{"formula": "chain-C6 adsorbed on Rh(211)", "case": "chain-C6: a chain of bare carbon atoms", "xc": "rev-vdW-DF2", "shortest bond from adsorbate C to surface Rh [Å]": 1.94, "longest C-C bond length within the adsorbate [Å]": 1.47}